Calculated properties

1. monoclinic hafnium oxide, Ta–H complex (Ta_Hf–Hᵢ), net spin 1 μB at charge -1 and 2 μB at charge -2, in a metastable form at charge -1: HSE06 + one-dimensional multiphonon theory (remark: the pair isn't bound at some charges; such values missed their lab check badly, and real capture can be far faster) direct MPE electron capture cross section at 300 K (initial charge -1) 7e-17 cm², direct MPE electron capture cross section at 150 K (initial charge -1) 1.4e-17 cm², direct MPE electron capture cross section at 450 K (initial charge -1) 1.5e-16 cm², direct multiphonon electron capture coefficient at 300 K for the defect in charge state -1 6.6e-10 cm³/s, local Arrhenius activation energy of the electron-capture cross-section σn at about 300 K, trap charge -1 before capture 0.05 eV
2. silicon-I, C–S complex (C_Si–S_Si), net spin 1 μB at charge +1 and 0 μB at charge 0: HSE06 + one-dimensional multiphonon theory (remark: from an extrapolated curve; other routes probably dominate; such values missed their lab check badly, and real capture can be far faster) direct multiphonon hole capture cross-section at 300 K, charge state 0 2.2e-16 cm², direct multiphonon hole capture cross-section at 150 K, charge state 0 1.2e-16 cm², direct multiphonon hole capture cross-section at 450 K, charge state 0 4.3e-16 cm², hole capture coefficient Cp at 300 K by direct multiphonon capture, initial charge state 0 3.4e-09 cm³/s, local Arrhenius activation energy of the cross-section for capturing a hole at charge 0, near 300 K 0.04 eV
3. cassiterite (tin dioxide), Ni substitutional on Sn (Ni_Sn), net spin 3 μB at charge -1 and 2 μB at charge -2: r2SCAN + one-dimensional multiphonon theory with HSE06 coupling (remark: the spin is unsure; other routes probably dominate; such values missed their lab check badly, and real capture can be far faster) direct MPE electron capture cross section at 300 K (initial charge -1) 2.1e-21 cm²
4. monoclinic zirconia, Pt substitutional on Zr (Pt_Zr), net spin 0 μB at charge -2 and 1 μB at charge -3: HSE06 + one-dimensional multiphonon theory (remark: one charge is never the lowest (negative U); other routes probably dominate; such values missed their lab check badly, and real capture can be far faster) direct MPE electron capture cross section at 300 K (initial charge -2) 8.2e-24 cm², direct MPE electron capture cross section at 450 K (initial charge -2) 2.5e-22 cm², direct multiphonon electron capture coefficient at 300 K for the defect in charge state -2 5.5e-17 cm³/s, local Arrhenius activation energy of the electron-capture cross-section σn at about 300 K, trap charge -2 before capture 0.24 eV
5. α-Al2O3 (R-3c), interstitial Fe, net spin 1 μB at charge -1 and 2 μB at charge -2: HSE06 + one-dimensional multiphonon theory (remark: one charge is never the lowest (negative U); the spin is unsure; a lower electronic state was found; the carrier changes its orbital on the way; one vibration describes it poorly; from an extrapolated curve; such values missed their lab check badly, and real capture can be far faster) direct MPE electron capture cross section at 300 K (initial charge -1) 2.4e-24 cm², direct MPE electron capture cross section at 450 K (initial charge -1) 2.3e-21 cm², direct multiphonon electron capture coefficient at 300 K for the defect in charge state -1 4.4e-17 cm³/s
6. 4H-silicon carbide, Mg–F complex (Mg_Si–Fᵢ), on the hexagonal site of Si, net spin 1 μB at charge -2 and 0 μB at charge -3: HSE06 + one-dimensional multiphonon theory (remark: one charge is never the lowest (negative U); the pair isn't bound at some charges; such values missed their lab check badly, and real capture can be far faster) direct MPE electron capture cross section at 300 K (initial charge -2) 1.5e-20 cm², direct MPE electron capture cross section at 150 K (initial charge -2) 1.1e-21 cm², direct MPE electron capture cross section at 450 K (initial charge -2) 5e-20 cm², direct multiphonon electron capture coefficient at 300 K for the defect in charge state -2 2.9e-13 cm³/s, local Arrhenius activation energy of the electron-capture cross-section σn at about 300 K, trap charge -2 before capture 0.09 eV
7. IGZO (InGaZnO₄) (P2/m, No. 10), Mg–Zn complex (Mg_Zn–Zn_Ga), with its cations ordered, net spin 1 μB at charge 0 and 0 μB at charge -1: DD-r2SCAN + one-dimensional multiphonon theory with HSE06 coupling (remark: the carrier changes its orbital on the way; from an extrapolated curve; near or past the s-wave limit, so it only shows fast capture; such values missed their lab check badly, and real capture can be far faster) direct multiphonon hole capture cross-section at 300 K, charge state -1 1.8e-13 cm²
8. alpha-gallium nitride, Sn–H complex (Sn_Ga–Hᵢ), net spin 0 μB at charge +2 and 1 μB at charge +1, in a metastable form at charge +2: r2SCAN + one-dimensional multiphonon theory with HSE06 coupling (remark: one charge is never the lowest (negative U); the pair isn't bound at some charges; one vibration describes it poorly; such values missed their lab check badly, and real capture can be far faster) direct multiphonon hole capture cross-section at 300 K, charge state +1 7.7e-20 cm²
9. wurtzite aluminum nitride, Ca–vacancy complex (Ca_Al–V_N), net spin 0 μB at charge +2 and 1 μB at charge +1: r2SCAN + one-dimensional multiphonon theory with HSE06 coupling (remark: such values missed their lab check badly, and real capture can be far faster) direct multiphonon hole capture cross-section at 300 K, charge state +1 4e-19 cm²
10. alpha-quartz silica, Zr–vacancy complex (Zr_Si–V_Si), net spin 0 μB at charge 0 and 1 μB at charge -1: HISS + one-dimensional multiphonon theory with HSE06 coupling (remark: a lower electronic state was found; the carrier changes its orbital on the way; one vibration describes it poorly; near or past the s-wave limit, so it only shows fast capture; such values missed their lab check badly, and real capture can be far faster) direct multiphonon hole capture cross-section at 300 K, charge state -1 7e-12 cm²
11. β-Ga2O3 (C2/m), S on O's site, on the O site with 3 Ga neighbours at a mean 1.91 Å, net spin 0 μB at charge +2 and 1 μB at charge +1: r2SCAN + one-dimensional multiphonon theory with HSE06 coupling (remark: one charge is never the lowest (negative U); one vibration describes it poorly; from an extrapolated curve; other routes probably dominate; such values missed their lab check badly, and real capture can be far faster) direct MPE electron capture cross section at 300 K (initial charge +2) 1e-14 cm²
12. zinc-blende gallium arsenide, Be–vacancy complex (Be_Ga–V_As), net spin 1 μB at charge +1 and 0 μB at charge 0, in a metastable form at charge +1 and 0: DD-r2SCAN + one-dimensional multiphonon theory with HSE06 coupling (remark: one charge is never the lowest (negative U); one vibration describes it poorly; such values missed their lab check badly, and real capture can be far faster) direct multiphonon hole capture cross-section at 300 K, charge state 0 2.3e-17 cm²